Calculated properties

TPSS gives Pb$_2$Ru$_3$La [P6/mmm] (at 3 GPa) a density of states within about 0.2 eV of the Fermi energy of 0.994 states/eV per atom, a spin polarization P close to the Fermi level of -18.49 % and a largest atomic spin magnetic moment of 0.289 μB. rigid-ion Morse (force field) predicts that ZnMgO$_2$ [P3m1] (-1% biaxial strain parallel to (0001)) has an energy relative to the unstrained structure of 1.201 meV/atom and an average in-plane normal stress (+ tensile, − compressive) of -1.667 GPa. SevenNet-0 (machine-learned potential) gives Si2GeSn [Pmma] (+0.8% uniaxial strain along [100]) a volume of 24.4 Å^3/atom. r²SCAN+rVV10 gives Mo$_3$Nb$_3$Ti$_2$ [Pmm2] ((010)-plane biaxial strain: +2.4%, cell clamped out of plane) a density of states within about 0.2 eV of the Fermi energy of 1.255 states/eV per atom. PET-MAD-S 1.6 (machine-learned potential) gives Pb$_2$CGe [P3m1] a ΔE$_f$ of 0.98 eV per atom. HSE06@PBE gives phenacite-type trigermanium tetranitride ((0001)-plane biaxial strain: -3.6%, cell clamped out of plane) a calculated min. direct gap of 4.406 eV. DFT-LDA predicts that Cr$_2$PBr$_2$I [Pmm2] has a net magnetic moment μ of 1.00 Bohr magnetons per atom. PET-OMAD-S+D3(BJ) (machine-learned potential) gives HfSSe [P3m1] (+2% strain applied along the [11$\bar{2}$0] axis) a volume of 21.6 Å^3/atom. DFT-LDA predicts that SnSiC2 [P-6m2] has a volume of 16.8 Å^3/atom. DFT (PBEsol) gives Ti$_2$CaGeO$_6$ [Fm$\bar{3}$m] (at 6 GPa) (remark: doubtful) a directional harmonic mean hole mass ⟨1/m$_h$*⟩⁻¹ of 1.247 mₑ. PET-OMat-S (machine-learned potential) predicts that Ti$_8$CN$_7$ [Cmmm] (+1% biaxial strain parallel to (001)) has an energy relative to the unstrained structure of 3.377 meV/atom and an average in-plane normal stress (+ tensile, − compressive) of 5.480 GPa. DFT (PBEsol) predicts that NiFeB$_2$ [Pmc2$_1$] (+0.8% strain applied along the [010] axis) has an energy relative to the unstrained structure of 0.592 meV/atom and a uniaxial tensile stress (negative in compression) of 3.077 GPa. PBE+U gives Eu$_5$Cl$_2$Br$_8$ [P4/n] a ΔE$_f$ of -2.54 eV per atom. PBE+D3(BJ) predicts that V$_2$W$_2$S$_5$Te$_3$ [Cm] (-2.4% biaxial strain parallel to (100)) has an energy relative to the unstrained structure of 10.22 meV/atom and an average in-plane normal stress (+ tensile, − compressive) of -3.193 GPa. r2SCAN meta-GGA gives a 2D form of GeSnSe$_4$ an ionization potential of 6.00 eV. vdW-DF-cx gives ZnAu [R$\bar{3}$m] a ΔE$_f$ of -0.14 eV per atom. When ZnAu (Pm-3m) is measured, the formation enthalpy is -0.239 eV/atom (298 K).